At the r²SCAN level, an O atom (bonded to 2 Ga and 1 Zn; 3.96 Å from the defect) at interstitial H (charge -1; as H on metal; nearest metals In at 1.8 Å, Ga at 2.1 Å, Ga at 2.6 Å, Ga at 2.8 Å and Ga at 2.8 Å) in InGaZnO₄ (amorphous, quench rate = 3 K/ps) (remark: not checked against measurements; a learned potential made the glass; usually not the lowest form at this charge; includes a lasting rearrangement of the glass; without the cell's charged background, about 0.2 eV higher per unit of positive charge; with the core hole its sign may differ) shows an initial-state chemical shift of the O 1s binding energy from its mean in the defect-free film of 0.04 eV and an initial-state ΔBE(O 1s) vs. the same atom without the defect of -0.13 eV.

According to r²SCAN, an O atom (bonded to 1 In and 2 Ga; 2.64 Å from the defect) at interstitial H (charge -1; as a hydroxyl; nearest metals Zn at 2.5 Å, Ga at 2.5 Å, Ga at 2.6 Å, Ga at 2.8 Å and Ga at 3.2 Å) in a-In–Ga–Zn–O with cation ratio In:Ga:Zn = 2:3:1 (remark: not checked against measurements; a learned potential made the glass; metals trap two of the electrons, and in HSE06 such forms are almost never as stable as charge +1; without the cell's charged background, about 0.2 eV higher per unit of positive charge; with the core hole its sign may differ) has an initial-state chemical shift of the O 1s binding energy from its mean in the defect-free film of -0.04 eV and an initial-state ΔBE(O 1s) vs. the same atom without the defect of 0.42 eV.

According to r²SCAN, an O atom (bonded to 2 In and 1 Ga; 2.78 Å from the defect) at an O vacancy holding one H (charge +1; as H on metal; the missing O was bonded to 3 In and 1 Zn; nearest metals In at 1.9 Å, Zn at 2.0 Å, In at 2.5 Å, In at 3.1 Å and Zn at 3.5 Å) in amorphous In-Ga-Zn oxide (In:Ga:Zn = 4:2:3) (remark: not checked against measurements; a learned potential made the glass; without the cell's charged background, about 0.2 eV higher per unit of positive charge; with the core hole its sign may differ) has an initial-state chemical shift of the O 1s binding energy from its mean in the defect-free film of 0.19 eV and an initial-state ΔBE(O 1s) vs. the same atom without the defect of 0.21 eV.

At the r²SCAN level, an O atom (bonded to 2 In and 1 Ga; 2.67 Å from the defect) at an O vacancy holding two H (charge 0; as two H on metals; the missing O was bonded to 3 In and 1 Zn; nearest metals In at 2.1 Å, Zn at 2.3 Å, In at 2.5 Å, In at 2.6 Å and Zn at 3.4 Å) in a-In–Ga–Zn–O with cation ratio In:Ga:Zn = 1:1:2 (remark: not checked against measurements; a learned potential made the glass; includes a lasting rearrangement of the glass; with the core hole its sign may differ) shows an initial-state chemical shift of the O 1s binding energy from its mean in the defect-free film of 0.35 eV and an initial-state ΔBE(O 1s) vs. the same atom without the defect of 0.06 eV.

According to r²SCAN, an O atom (bonded to 3 Ga; 3.83 Å from the defect) at an O vacancy (charge +2; the missing O was bonded to 3 Ga; nearest metals Ga at 2.6 Å, Ga at 2.8 Å, Ga at 2.8 Å, Ga at 3.0 Å and Ga at 3.2 Å) in glassy Ga₂O₃ (remark: not checked against measurements; a learned potential made the glass; without the cell's charged background, about 0.2 eV higher per unit of positive charge; with the core hole its sign may differ) has an initial-state chemical shift of the O 1s binding energy from its mean in the defect-free film of -0.07 eV and an initial-state ΔBE(O 1s) vs. the same atom without the defect of 0.06 eV.

According to r²SCAN, an O atom (bonded to 2 Ga and 1 Zn; 2.18 Å from the defect) at an O vacancy (charge +2; the missing O was bonded to 3 Ga and 1 Zn; nearest metals Ga at 2.1 Å, Ga at 2.3 Å, Ga at 2.8 Å, Zn at 2.9 Å and Ga at 3.1 Å) in gallium zinc oxide (amorphous, 5 Ga per 1 Zn) (remark: not checked against measurements; a learned potential made the glass; includes a lasting rearrangement of the glass; without the cell's charged background, about 0.2 eV higher per unit of positive charge; with the core hole its sign may differ) has an initial-state chemical shift of the O 1s binding energy from its mean in the defect-free film of 0.17 eV and an initial-state ΔBE(O 1s) vs. the same atom without the defect of 0.52 eV.

At the r²SCAN level, an O atom (bonded to 3 In and 1 Zn; 3.53 Å from the defect) at an O vacancy (charge 0; the missing O was bonded to 3 In; nearest metals In at 1.8 Å, In at 1.8 Å, In at 2.1 Å, Ga at 3.6 Å and Zn at 3.7 Å) in a-In–Ga–Zn–O with cation ratio In:Ga:Zn = 3:1:2 (remark: not checked against measurements; a learned potential made the glass; with the core hole its sign may differ) shows an initial-state chemical shift of the O 1s binding energy from its mean in the defect-free film of -0.16 eV and an initial-state ΔBE(O 1s) vs. the same atom without the defect of -0.09 eV.

According to r²SCAN, an O atom (neighbours Ga at 1.76 Å (which has 3 O), In at 2.08 Å (5 O), Zn at 2.11 Å (4 O); 3.23 Å from the defect) at an O vacancy (charge +2; the missing O was bonded to 2 Ga and 2 Zn; nearest metals Zn at 2.4 Å, Ga at 2.4 Å, Zn at 2.5 Å, Ga at 3.0 Å and Zn at 3.1 Å) in a-In–Ga–Zn–O with cation ratio In:Ga:Zn = 1:3:6 (remark: not checked against measurements; a learned potential made the glass; without the cell's charged background, about 0.2 eV higher per unit of positive charge; with the core hole its sign may differ) has an initial-state chemical shift of the O 1s binding energy from its mean in the defect-free film of 0.41 eV and an initial-state ΔBE(O 1s) vs. the same atom without the defect of 0.62 eV.

At the r²SCAN level, an O atom (bonded to 1 In and 2 Ga; 3.93 Å from the defect) at interstitial H (charge -1; as a hydroxyl; nearest metals In at 2.4 Å, In at 2.5 Å, In at 2.6 Å, Ga at 2.8 Å and In at 3.1 Å) in indium gallium oxide (amorphous, 2 In per 1 Ga) (remark: not checked against measurements; a learned potential made the glass; the structure isn't a minimum in HSE06; it may ionize in a larger cell; metals trap two of the electrons, and in HSE06 such forms are almost never as stable as charge +1; without the cell's charged background, about 0.2 eV higher per unit of positive charge; with the core hole its sign may differ) shows an initial-state chemical shift of the O 1s binding energy from its mean in the defect-free film of -0.53 eV and an initial-state ΔBE(O 1s) vs. the same atom without the defect of 0.04 eV.

At the r²SCAN level, an O atom (bonded to 1 Ga and 3 Zn; to 1 Ga and 2 Zn without the defect; 3.05 Å from the defect) at interstitial H (charge -1; as H on metal; nearest metals Zn at 1.6 Å, Zn at 1.7 Å, Zn at 2.9 Å, Ga at 3.0 Å and Zn at 3.2 Å) in gallium zinc oxide (amorphous, 1 Ga per 2 Zn) (remark: not checked against measurements; a learned potential made the glass; usually not the lowest form at this charge; without the cell's charged background, about 0.2 eV higher per unit of positive charge; with the core hole its sign may differ) shows an initial-state chemical shift of the O 1s binding energy from its mean in the defect-free film of 0.05 eV and an initial-state ΔBE(O 1s) vs. the same atom without the defect of 0.18 eV.

At the r²SCAN level, an O atom (bonded to 1 In and 3 Zn; 3.00 Å from the defect) at an O vacancy holding one H (charge +1; as H on metal; the missing O was bonded to 4 Zn; nearest metals Zn at 1.9 Å, Zn at 2.1 Å, Zn at 2.4 Å, Zn at 2.8 Å and Zn at 2.9 Å) in a-In–Ga–Zn–O with cation ratio In:Ga:Zn = 1:1:4 (remark: not checked against measurements; a learned potential made the glass; without the cell's charged background, about 0.2 eV higher per unit of positive charge; with the core hole its sign may differ) shows an initial-state chemical shift of the O 1s binding energy from its mean in the defect-free film of 0.06 eV and an initial-state ΔBE(O 1s) vs. the same atom without the defect of 0.26 eV.

At the r²SCAN level, an O atom (bonded to 3 In and 1 Zn; 3.38 Å from the defect) at an O vacancy holding one H (charge -1; as H on metal; the missing O was bonded to 3 In and 1 Ga; nearest metals Ga at 1.6 Å, In at 1.7 Å, In at 2.3 Å, In at 2.5 Å and Ga at 3.7 Å) in a-In–Ga–Zn–O with cation ratio In:Ga:Zn = 3:2:1 (remark: not checked against measurements; a learned potential made the glass; it may ionize in a larger cell; metals trap two of the electrons, and in HSE06 such forms are almost never as stable as charge +1; without the cell's charged background, about 0.2 eV higher per unit of positive charge; with the core hole its sign may differ) shows an initial-state chemical shift of the O 1s binding energy from its mean in the defect-free film of -0.28 eV and an initial-state ΔBE(O 1s) vs. the same atom without the defect of -0.01 eV.